With PBEsol ΔSCF on r²SCAN+rVV10 geometries, we obtain for a surface Cu atom (bonded to 9 Cu, and to Sb of the adsorbate; level with the adsorbate-free surface's top heavy atom) beside reacted SbH3 (split into H2Sb (on Cu) and H (on Cu)) on bare Cu(111) slab (adsorbate coverage of 1.14 per nm²) (remark: its lab check passed, but had no case like this; other products may be lower) a Cu 2p3/2 core-level binding energy relative to E_F (calibrated against one experimental peak) of 932.92 eV and a Cu 2p3/2 core-level shift with respect to the substrate line of 0.11 eV.